We ran LAK on r2SCAN geometries on an O atom (bonded to 1 In and 2 Ga; 3.22 Å from the defect) at an O vacancy holding two H (charge 0; as two H on metals; the missing O was bonded to 3 Zn; nearest metals Zn at 1.6 Å, Zn at 2.1 Å, Zn at 2.3 Å, Zn at 3.1 Å and In at 3.7 Å) in amorphous phase of InGaZnO$_4$ (270 K/ps quench) (remark: such values missed their lab check; a learned potential made the glass) and found that its quadrupole coupling C_Q of ¹⁷O is 4.74 MHz.